Computed values

According to r2SCAN+D3(BJ), Cu3PO4 (P-3m1) (remark: without LO-TO splitting) has a highest Γ-point phonon frequency of 1040 cm^-1. According to rVV10, AgHSe (Aem2, No. 39) (remark: without LO-TO splitting) has a highest Γ-point phonon frequency of 2221 cm^-1. According to r2SCAN meta-GGA, SrGaAlS4 (P4/nbm) (remark: without LO-TO splitting) has a highest Γ-point phonon frequency of 488 cm^-1. At the DFT (PBEsol) level, AcScTeO6 (P312) (-1% uniaxial strain along [0001]) (remark: without LO-TO splitting) shows a highest Γ-point phonon frequency of 681 cm^-1. According to HSE06 hybrid DFT, BCMn4 (I422, No. 97) (remark: without LO-TO splitting) has a highest Γ-point phonon frequency of 622 cm^-1. According to r2SCAN meta-GGA, Mg2Si2Y (P4/mmm, No. 123) (remark: without LO-TO splitting) has a highest Γ-point phonon frequency of 486 cm^-1. At the HISS level, CNTiV (R3m, No. 160) (at 5 GPa) (remark: without LO-TO splitting) shows a highest Γ-point phonon frequency of 773 cm^-1. At the DFT (PBEsol) level, Al2GaInN4 (Pmm2, No. 25) (remark: without LO-TO splitting) shows a highest Γ-point phonon frequency of 702 cm^-1. At the r2SCAN meta-GGA level, CrB-type BTa (+1.6% biaxial strain in the (001) plane) (remark: without LO-TO splitting) shows a highest Γ-point phonon frequency of 637 cm^-1. According to HSE06 hybrid DFT, CuNbRu2 (P4/mmm, No. 123) (remark: without LO-TO splitting) has a highest Γ-point phonon frequency of 247 cm^-1. According to r2SCAN+D3(BJ), Bi3AlSe6 (R3m) (remark: without LO-TO splitting) has a highest Γ-point phonon frequency of 304 cm^-1. According to r2SCAN+D3(BJ), β-C2H2O4 (at 1 GPa) (remark: without LO-TO splitting) has a highest Γ-point phonon frequency of 2849 cm^-1.